Calculated properties

We ran r2SCAN+rVV10 on the RuAl(110)/trigonal GeO$_{2}$(10$\bar{1}$1) interface and found that its interface dipole is -0.17 eV. When the Mössbauer signal from 193Ir nuclei in La$_{3}$Rh$_{7}$Ir$_{2}$ in R$\bar{3}$m is calculated with r²SCAN, the quadrupole splitting (Ir) is -1.16 mm/s, the field gradient Vzz (Ir) is -7.51 ×10²¹ V/m² and the field gradient's asymmetry (Ir) is 0.00. When Ba2N2F in C2/c (at 300 K) is calculated with r²SCAN, the heat capacity weighted anharmonic linewidth percent of frequency is 2.7. We ran r²SCAN on Ca$_{2}$Ni$_{3}$IrAs$_{4}$ in P$\bar{4}$m2 and found that its quadrupole coupling size (Ir) is 238 MHz and its highest NQR line (Ir) is 119 MHz. We ran r2SCAN shifted to the HSE06 gap with spin–orbit coupling on Ba$_{2}$Bi$_{2}$O$_{2}$Se$_{3}$ in C2/m and found that its direct absorption at 589 nm is 12 per μm and its efficiency of an ideal solar cell 0.5 μm thick by direct absorption is 31.1 %. When the Sr$_{3}$SiO(100)/SiO$_{2}$(100) (I$\bar{4}$2d) interface is calculated with r2SCAN+rVV10, the work of separation is 1.79 J/m² and the interface dipole is -1.16 eV. We ran r2SCAN+rVV10 with HSE06 band edges on a manganese-on-scandium substitution (Mn$_{Sc}$) in ScSb$_{3}$Te$_{6}$ in R$\bar{3}$m (growth conditions giving the lowest defect formation energy) (remark: further charges may be stable) and found that its formation energy with Fermi level at valence band top (charge -1) is 0.39 eV. When CrMnP in P$\bar{6}$2m is calculated with r2SCAN with spin–orbit coupling, the orbital moments (spins along c, Cr) is -0.013 μB, the orbital moments (spins along c, Mn) is 0.014 μB, the orbital moments (spins along a, Cr) is -0.014 μB and the orbital moments (spins along a, Mn) is 0.012 μB. When K$_{2}$Pu$_{2}$HfSe$_{6}$ in C2/m is calculated with r2SCAN+rVV10, the magnetic moment is 0.00 μB/atom. We ran r²SCAN on Cr$_{3}$CoIr$_{4}$ in I4/mmm and found that its quadrupole coupling size (Ir) is 183 MHz and its highest NQR line (Ir) is 91.6 MHz. We ran r2SCAN with spin–orbit coupling on MgMnGeO$_{4}$ in Imma and found that its orbital moments (spins along c, Mn) is 0.002 μB and its orbital moments (spins along b, Mn) is 0.001 μB. We ran HSE06 with spin–orbit coupling on p-type conduction in KCuO in I4/mmm and found that its Seebeck coefficient at 600 K (doping 1e+18 per cm³) is 792 μV/K, its Seebeck coefficient at 600 K (doping 1e+19 per cm³) is 593 μV/K, its Seebeck coefficient at 600 K (doping 1e+20 per cm³) is 397 μV/K and its Seebeck coefficient at 600 K (doping 1e+21 per cm³) is 212 μV/K. We ran r²SCAN on Ta4Nb5Au in P4/mmm and found that its field gradient Vzz (Au) is -14.9 ×10²¹ V/m², its field gradient's asymmetry (Au) is 0.00, its quadrupole coupling size (Au) is 197 MHz and its highest NQR line (Au) is 98.6 MHz. When Al vacancy in GaAl2P3 in Cc (site 4a at 0.5 0.08 0.5) is calculated with r2SCAN with HSE06 band edges (remark: further charges may be stable), the zero phonon line (hole capture at charge -2) is 1.38 eV, the relaxation energy (hole capture at charge -2) is 0.19 eV, the mean phonon energy (hole capture at charge -2) is 30 meV, the emission peak if radiative (hole capture at charge -2) is 1.19 eV and the emission width at 300 K (hole capture at charge -2) is 0.25 eV. When Na$_{4}$PtO$_{4}$ in C2/m is calculated with HSE, the calculated least direct gap is 1.54 eV. We ran HSE on a molybdenum-on-arsenic substitution (Mo$_{As}$) in tilasite (CaMg(AsO$_{4}$)F) and found that its transition level below conduction band (0/-1) is 0.90 eV. When conduction-band electrons in AuTe2I in Pmma is calculated with r2SCAN with spin–orbit coupling (remark: The undoped crystal's own electrons and holes change the coefficient by 10 μV/K or more up to 10²⁰ per cm³ at 300 K, up to 10²¹ at 600 K and up to 10²¹ at 900 K, and the second set's often at heavier doping and lower temperature too. Those values, of which some even have their sign reversed, hang on the overlap, and on giving electrons and holes the same relaxation time. r2SCAN can close a real gap. HSE06 gives these bands no gap), the Seebeck coefficient at 900 K (doping 1e+20 per cm³) is -1 μV/K. When Ba$_{2}$As in Cmce is calculated with r2SCAN+rVV10, the energy above hull is 59 meV/atom, the cohesive energy is 3.59 eV/atom, the states at Fermi level is 0.20 per eV per atom, the unenhanced Sommerfeld coefficient is 1.44 mJ/(mol K²) and the density is 3.76 g/cm³. When MnAuZn$_{3}$ in Cmcm is calculated with r²SCAN, the field gradient Vzz (Au) is 7.66 ×10²¹ V/m² and the field gradient's asymmetry (Au) is 0.09. We ran r2SCAN with spin–orbit coupling on p-type conduction in SbAsTeSe$_{2}$ in R3m (remark: The undoped crystal's own electrons and holes change the coefficient by 10 μV/K or more up to 10¹⁹ per cm³ at 600 K and up to 10²⁰ at 900 K, and the second set's often at heavier doping and lower temperature too. Those values hang on the gap, and on giving electrons and holes the same relaxation time. r2SCAN usually makes a gap too narrow. HSE06 gives these bands a gap of 0.32 eV) and found that its Seebeck coefficient at 900 K (doping 1e+18 per cm³) is 8 μV/K. When CuMnTe$_{2}$ in P$\bar{4}$m2 is calculated with r2SCAN with spin–orbit coupling, the magnetic anisotropy constant is -1.03 MJ/m³ and the magnetic anisotropy energy is -0.70 meV per magnetic atom. We ran r2SCAN+rVV10 and r2SCAN on As$_{2}$S$_{3}$O$_{12}$ in P2$_{1}$/c and found that its electron Frohlich coupling is 6.59 and its hole Frohlich coupling is 8.34. When ZrMn$_{2}$Ga$_{5}$ in I4/mmm is calculated with r2SCAN with spin–orbit coupling, the magnetic anisotropy constant is -0.36 MJ/m³ and the magnetic anisotropy energy is -0.14 meV per magnetic atom. When Ca2PdAuP2 in P-6m2 is calculated with r²SCAN, the field gradient Vzz (Au) is 46.4 ×10²¹ V/m² and the field gradient's asymmetry (Au) is 0.00.